First-principles data

Task: estimate the r2SCAN result for Sc₃PdAu₂ in P4/mmm, no. 123.
Answer: magnitude of the Au quadrupole coupling constant 18.9 MHz and highest-frequency Au NQR line 9.44 MHz

Q: What does r2SCAN give for ZrIrPtIn in I4̄m2, no. 119?
A: The magnitude of the Ir quadrupole coupling constant is 284 MHz, the highest-frequency Ir NQR line is 142 MHz, the Vzz at the Pt nucleus is -4.26 ×10²¹ V/m² and the asymmetry parameter of the electric field gradient at Pt is 0.00.

Q: What does r2SCAN give for TiIrPtZn in I4̄m2, no. 119?
A: The magnitude of the Ir quadrupole coupling constant is 211 MHz, the highest-frequency Ir NQR line is 105 MHz, the Vzz at the Pt nucleus is 14.2 ×10²¹ V/m² and the asymmetry parameter of the electric field gradient at Pt is 0.00.

Task: estimate the r2SCAN+rVV10 result for Cu₂HgSnTe₂Se₂ in C2, no. 5.
Answer: magnitude of the Hg quadrupole coupling constant 36.6 MHz and highest-frequency Hg NQR line 19.3 MHz

Task: estimate the r2SCAN result for CaAuZn2Ga in Imm2.
Answer: magnitude of the Au quadrupole coupling constant 139 MHz and highest-frequency Au NQR line 75.3 MHz

Q: What does r2SCAN give for Sc₂AuAlC in P4/mmm, no. 123?
A: The magnitude of the Au quadrupole coupling constant is 124 MHz and the highest-frequency Au NQR line is 61.9 MHz.

Q: What does r2SCAN give for CaIrPN in P4/nmm, no. 129?
A: The magnitude of the Ir quadrupole coupling constant is 87.4 MHz and the highest-frequency Ir NQR line is 43.7 MHz.

Q: What does r2SCAN give for BaIr₄Ge₆ in I4̄2m, no. 121?
A: The magnitude of the Ir quadrupole coupling constant is 255 MHz and the highest-frequency Ir NQR line is 129 MHz.

Task: estimate the r2SCAN result for LaAu₂Zn₅ in Immm, no. 71.
Answer: magnitude of the Au quadrupole coupling constant 170 MHz and highest-frequency Au NQR line 86.1 MHz

Q: What does r2SCAN+rVV10 give for NaAuUSe3 in Cmcm?
A: The magnitude of the Au quadrupole coupling constant is 121 MHz and the highest-frequency Au NQR line is 61.7 MHz.

Task: estimate the r2SCAN result for SrAu₂F₈ in Pnnm, no. 58.
Answer: magnitude of the Au quadrupole coupling constant 249 MHz and highest-frequency Au NQR line 126 MHz

Q: What does r2SCAN+rVV10 give for RbOsHBr6 in P1?
A: The magnitude of the Os quadrupole coupling constant is 548 MHz and the highest-frequency Os NQR line is 295 MHz.

Task: estimate the r2SCAN+U+rVV10 result for CsHg2MnI8 in P-1.
Answer: magnitude of the Hg quadrupole coupling constant 209 MHz, highest-frequency Hg NQR line 115 MHz and asymmetry parameter of the electric field gradient at Mn 0.41

Task: estimate the r2SCAN result for CaIrSi in P4/nmm, no. 129.
Answer: magnitude of the Ir quadrupole coupling constant 140 MHz and highest-frequency Ir NQR line 70.2 MHz

Task: estimate the r2SCAN result for Sr2Rh4IrSb3 in P-4m2.
Answer: magnitude of the Ir quadrupole coupling constant 158 MHz and highest-frequency Ir NQR line 78.8 MHz

Q: What does r2SCAN give for TaPd₅Au₂ in I4/mmm, no. 139?
A: The magnitude of the Au quadrupole coupling constant is 23.2 MHz and the highest-frequency Au NQR line is 11.6 MHz.